First-principles data

PBEsol predicts that platinum cluster (n = 3) on a bare RuAl(110) substrate (most favorable stacked or standing-up configuration) has a shortest Pt-Pt distance within the cluster of 2.45 Å, a shortest distance to a surface Al atom of 2.47 Å, a net Bader charge on the cluster of -1.38 e, a net Hirshfeld spin moment on the cluster of 0.0 μB and an adhesion energy against the free cluster frozen in this shape (positive if bound) of 9.83 eV.
rev-vdW-DF2 gives the band of the Hf-Cl stretch of Cl bonded to Hf (one mode per cell) at the reacting site after the step Zn-O-H* + HfCl4 → Zn-O-HfCl3* + HCl (earlier: ZnMe2 binds at O-H and loses Me as CH4, then H2O replaces the grafted group's Me with OH, releasing CH4) on (101)-oriented alpha-cristobalite SiO2 with 4.9 Q3 Si-OH surface sites per nm² (in-plane cell area of 1.6 nm²) (remark: not checked against measurements; the product may have lower forms; less sure, as it couples to atoms that were held) an infrared intensity (per cell, field normal to the surface) of 2.2 km/mol.
r2SCAN gives P on the Si site near the interface of Si4O5N2 on Si(001) (1.6 Å into the amorphous Si4O5N2 from interface 2, at a site bonded to 1 N + 3 O, Fermi level at the VBM of Si, against black P and Si) (remark: one site in one model; not checked against measurements) a formation energy (charge +1) of 2.66 eV.
r2SCAN gives an O atom (bonded to 1 Ga and 3 Zn; 3.10 Å from the defect) at an O vacancy (charge 0; the missing O was bonded to 4 Zn; nearest metals Zn at 1.5 Å, Zn at 1.8 Å, Zn at 1.9 Å, Zn at 2.5 Å and Zn at 3.3 Å) in amorphous Ga-Zn oxide (Ga:Zn = 1:5) (remark: not checked against measurements; a learned potential made the glass; with the core hole its sign may differ) an initial-state O 1s binding-energy shift (relative to its element's mean in the defect-free film) of 0.18 eV and an initial-state O 1s binding-energy shift (relative to the same atom without the defect) of 0.04 eV.
r2SCAN gives TaAl3 (space group I4/mmm) (D0₂₂ structure, uniaxial compression along [100], other stresses relaxed) a strain energy (at 0.8% compressive strain) of 0.7 meV/atom, a strain energy (at 2% compressive strain) of 4.5 meV/atom, a strain energy (at 4% compressive strain) of 18.1 meV/atom, a strain energy (at 6% compressive strain) of 41.2 meV/atom, a strain energy (at 8% compressive strain) of 73.3 meV/atom and a strain energy (at 10% compressive strain) of 113.3 meV/atom.
DD-RSH-CAM gives interstitial Au in α-quartz GeO2 (space group P3121) (remark: a lower state may be missing; this method missed its lab check) a lowest stable charge of -1 e.
RPBE//rev-vdW-DF2 predicts that the reaction Al(dmap)Cl2* → AlCl2* + dmap* on Al/Cu-terminated θ-CuAl2(101) (dmap: 1-dimethylamino-2-propoxide) has an activation barrier from the adsorbed reactant of 1.31 eV and an energy of the transition state relative to the gas-phase reactant of 1.02 eV.
HSE06 gives interstitial-type H defect near the interface of an orthorhombic Hf0.5Zr0.5O2(100) layer on non-crystalline Al2O3 (0.2 Å deep on the o-Hf0.5Zr0.5O2 side of interface 2, +1 charge state bonded to 1 O, -1 charge state bonded to 1 Al) (remark: one site in one model) a net spin moment (charge state +1) of 0.00 μB, a length of the H atom's shortest bond, to O (charge state +1) of 0.991 Å and an intrinsic atomic orbital (IAO) charge of the H atom (charge state +1) of 0.36 e.
HSE06 on r2SCAN geometries predicts that a Ga atom (neighbours O at 1.85, 1.85, 1.86 and 1.92 Å; nearest metal Ga at 3.00 Å; 2.15 Å from the defect) at an O vacancy with one H 2.3 Å away (charge 0; as H on metal; the missing O was bonded to 3 Ga; the metals nearest to the vacant site are Ga at 1.8 Å, Ga at 2.0 Å, Ga at 2.2 Å, Ga at 3.1 Å and Zn at 3.4 Å) in amorphous ternary oxide containing gallium and zinc in a mole ratio of 5 to 1 (remark: not checked against measurements; a learned potential made the glass; this method's Ga and In couplings were 30 to 70% too small in two measured radicals; the isotropic part lacks core polarization; this form is never the stable one in HSE06) has an isotropic ⁶⁹Ga hyperfine coupling of 31.4 MHz, a principal ⁶⁹Ga hyperfine value (smallest in size) of 20.1 MHz, a principal ⁶⁹Ga hyperfine value (middle in size) of 23.6 MHz and a principal ⁶⁹Ga hyperfine value (largest in size) of 50.6 MHz.
HISS gives a regular Hf-O bond near the interface of HfO2 on Ge(001) (1.8 Å into the amorphous HfO2 from interface 1, the upper (001) face of Ge against HfO2, total charge 0, reaction: among the atoms of Hf-O + HF, a step that breaks O-Hf, O-Hf, O-Hf, O-Hf, Hf-O and O-H and forms O-Hf and O-H) (remark: one path at one site in one model; a more direct path may be much lower; not checked against measurements) an energy of the transition state relative to the neutral site alone and HF in the gas of 0.31 eV.
PBEsol gives the band of the up-and-down vibration of H bonded to three Ru (the higher in wavenumber of 2 such; 3 modes per cell) at the reacting site after the step SiH2* → SiH* + H* (earlier: SiH4 dissociates at its bond to H, then the fragment gives H to the face) on uncovered (0001) face of ruthenium (in-plane cell area of 1.0 nm²) (remark: not checked against measurements; one H had left the Si atom beforehand, which the equation doesn't show; the product may have lower forms) an infrared intensity (per cell, field normal to the surface) of 0.6 km/mol.
transition-state theory on r2SCAN+rVV10 gives one CO2 molecule in borosilicate glass with an atomic ratio B:Si = 4:15 (modeled as Si30B8O72) (at one cell's bottleneck, in a ring of 6 Si, 1 B and 7 O atoms, centred 1.88 Å from the nearest atom of the undisturbed glass, closest contact C to O 2.43 Å) (remark: not checked against measurements; the glass is a bond-switching model; uncertain by an order of magnitude or more; a real film may be far more permeable) a log10 of the permeability in mol/(m s Pa) (that cell's, dilute gas, 200 °C) of -27.2, a log10 of the permeability in mol/(m s Pa) (that cell's, dilute gas, 400 °C) of -23.9 and a log10 of the permeability in mol/(m s Pa) (that cell's, dilute gas, 900 °C) of -20.4.
LC-ωPBE-D3(BJ)/SMD//B3LYP-D4 gives aqueous-phase Si–N bond breaking by H3PO4 in silicon nitride modeled by the SiF3-NHSiF3 cluster (3 extra explicit H2O, [etchant] = 1 M, associative pathway) (remark: this method missed its lab check; the change with temperature is unreliable; ωB97M-V's Si-N barriers are far below those from measured etch rates) a log10 of the Eyring rate per bond in s⁻¹ (80 °C, 1 mol/L of etchant) of 6.6 and a log10 of the Eyring rate per bond in s⁻¹ (160 °C, 1 mol/L of etchant) of 6.0.
PBEsol predicts that C migration by the interstitial mechanism in cubic Sc2O3 (space group Ia-3) (path: the lowest for long-range travel, charge -2) (remark: a rival form or path lies close; not checked against measurements) has a migration volume (positive if pressure raises the barrier) of -2.1 Å³, a slope of the migration barrier with tensile biaxial strain in the (001) plane (minimum over orientations) of 8 meV/%, a slope of the migration barrier with tensile biaxial strain in the (001) plane (maximum over orientations) of 40 meV/%, a slope of the migration barrier with tensile strain under uniaxial stress along [110] (minimum over orientations) of -118 meV/% and a slope of the migration barrier with tensile strain under uniaxial stress along [110] (maximum over orientations) of 138 meV/%.
ωB97M-V/C-PCM//B3LYP-D4 predicts that the reaction in water in which peracetic acid oxidizes the Si–Si bond of SiF3–SiH2SiH3 (a molecular model of silicon) (stepwise oxidative pathway, 1 M etchant, 3 added explicit waters) (remark: this method missed its lab check) has a Gibbs energy barrier at 25 °C (largest rise from the reactants or any minimum reached first) of 62.7 kJ/mol and a log10 of the Eyring rate per bond in s⁻¹ (25 °C, 1 mol/L of etchant) of 1.8.
HISS gives H_i in a-InGaSnZnO (In:Ga:Sn:Zn = 2:1:1:2) (145-atom supercell, sample 1) (remark: a learned potential made the glass; not checked against measurements) a transition level below conduction band (+1/-1, between each charge's most stable site, counting only the hydride at -1) of -0.87 eV and a transition level below conduction band (+1/-1, between each charge's most stable site) of -0.54 eV.